Simulation summary

Within DFT-r2SCAN, the BaNOY(100) surface in Pca2₁, orthorhombic (film thickness 10.7 Å) is found to have a surface energy per unit area of 0.87 J m-2.

The (10-11) surface of Pt2Ag in P-3m1 (13.6 Å film) was studied in optB88-vdW (remark: doubtful: it includes the strain energy of another functional's geometry), where its surface energy per unit area equals 1.73 J m-2.